Calculated properties

crystal; space group; functional; remark; result
Cd3BeO4; Pmn21; DFT (r2SCAN); signs depend on the cell's orientation; "SHG tensor component d33 24.9 pm/V; SHG tensor component d31 -18.2 pm/V; SHG tensor component d32 -14.3 pm/V"
shortite Na₂Ca₂C₃O₉; -; DFT (r2SCAN); signs depend on the cell's orientation; "SHG tensor component d33 -1.21 pm/V; SHG tensor component d31 0.94 pm/V; SHG tensor component d32 0.34 pm/V"
melilite-type ZnBa₂Ge₂OS₆; -; DFT (r2SCAN); signs depend on the cell's orientation; SHG tensor component d14 -1.38 pm/V
InSbSe; Pm, monoclinic; DFT (r2SCAN); signs depend on the cell's orientation; "SHG tensor component d11 -24.6 pm/V; SHG tensor component d12 20.6 pm/V; SHG tensor component d32 -10.1 pm/V; SHG tensor component d13 9.21 pm/V; SHG tensor component d33 -5.69 pm/V; SHG tensor component d31 -5.57 pm/V"
YHSe; P6̄m2, hexagonal; DFT (r2SCAN); signs depend on the cell's orientation; SHG tensor component d22 -10.5 pm/V
BaSeS₂; P4̄2₁m, tetragonal; DFT (r2SCAN); signs depend on the cell's orientation; SHG tensor component d14 -1.68 pm/V
Ca₃Si₂O₆(OH)₂·2H₂O; Cc, monoclinic; DFT (r2SCAN); signs depend on the cell's orientation; "SHG tensor component d11 0.36 pm/V; SHG tensor component d12 -0.19 pm/V; SHG tensor component d13 0.11 pm/V; SHG tensor component d33 0.11 pm/V; SHG tensor component d32 0.10 pm/V; SHG tensor component d31 0.07 pm/V"
MoMgTeO₆; P2₁2₁2, orthorhombic; DFT (r2SCAN); signs depend on the cell's orientation; SHG tensor component d14 4.78 pm/V
Ta₂MgO₆; Pmn2₁, orthorhombic; DFT (r2SCAN); signs depend on the cell's orientation; "SHG tensor component d33 10.1 pm/V; SHG tensor component d31 -1.26 pm/V; SHG tensor component d32 0.77 pm/V"
Cs₂TeO₃; P321, trigonal; DFT (r2SCAN); signs depend on the cell's orientation; SHG tensor component d11 1.63 pm/V